With r²SCAN+rVV10, we obtain for a slab model of the monoclinic ZrO2 (001) surface (P21/c, free-standing, 6 cation layers) ((2×1) surface supercell, unpassivated, 2 In_Zr + 1 V_O per 54 Å², dopants in the top cation layer) (remark: not checked against measurements) an energy of solution per In ion, bixbyite In2O3 taken up, monoclinic ZrO2 given off of 0.127 eV per In and a ΔE_vac(doped) − ΔE_vac(undoped) with ΔE_vac taken as dopant-side face minus far face of -0.55 eV.
With PBEsol on r²SCAN+rVV10 geometries, we obtain for a wurtzite GaN (10-10) slab model (space group P63mc, 6 cation layers, no substrate) (2×1 cell with bare faces: 1 In substituted for Ga, 33 Å² cell, dopants in the central layers) (remark: not checked against measurements) a solution energy (taking up wurtzite InN and giving off wurtzite GaN) of 0.329 eV per In and an absolute difference in vacuum-level step between the doped and undoped films of 0.09 eV.
With one-shot HSE06 on r²SCAN+rVV10 orbitals and geometries, we obtain for an isolated slab of 6 cation layers cut parallel to the (100) plane of β-Ga2O3 (space group C2/m) (indexed on a 12.2 × 3.0 × 5.8 Å cell, 2×1 supercell, clean, 1 In substituting for Ga per 35 Å² cell in the outermost cation layer) (remark: not checked against measurements) a solution energy (taking up bixbyite In2O3 and giving off β-Ga2O3) of -0.100 eV per In.
Calculations on a free-standing rutile (P42/mnm) SnO2(110) slab with 6 cation layers (p(2×1), clean surfaces, 2 In on Sn sites plus 1 O vacancy per 43 Å², dopants one cation layer below the surface) with PBEsol on r²SCAN+rVV10 geometries (remark: not checked against measurements) yield a solution energy (taking up bixbyite In2O3 and giving off rutile SnO2) of 1.020 eV per In and a ΔE_vac(doped) − ΔE_vac(undoped) with ΔE_vac taken as dopant-side face minus far face of -0.02 eV.
Calculations on a free-standing (101)-oriented anatase TiO2 film (I41/amd, 6 cation layers thick) ((2×1) surface supercell, unpassivated, 2 In_Ti + 1 V_O per 39 Å², dopants in the central layers) with r²SCAN+rVV10 (remark: not checked against measurements) yield a solution energy (taking up bixbyite In2O3 and giving off rutile TiO2) of 1.449 eV per In and an absolute difference in vacuum-level step between the doped and undoped films of 0.03 eV.
With one-shot HSE06 on r²SCAN+rVV10 orbitals and geometries, we obtain for a free-standing (001) film of 6 cation layers cut from polar orthorhombic (Pca21) Hf0.5Zr0.5O2 (polar axis c, Hf and Zr in alternate planes, 1×2 cell, with 2 × (OH⁻ added on the positive face and H⁺ added on the negative face), doped with 2 In for Hf and 1 O vacancy per 53 Å² cell, dopants in the outermost cation layer at the polarization's positive face) (remark: not checked against measurements; includes a lasting rearrangement of the host) an energy of solution per In ion, bixbyite In2O3 taken up, monoclinic HfO2 given off of -0.007 eV per In.